Computed values

LDA predicts that cubic CoRu3Si8 [Pm-3m] (remark: doubtful: the cell and its end members may not have kept one structure) has a mixing energy relative to CoSi2 and RuSi2 in the Fm-3m structure of -12.76 meV per atom.
MACE-MPA-0 (machine-learned potential) gives tetragonal CoRuSi4 [P4/mmm] (remark: doubtful: the cell and its end members may not have kept one structure) a mixing energy relative to CoSi2 and RuSi2 in the Fm-3m structure of -4.335 meV per atom.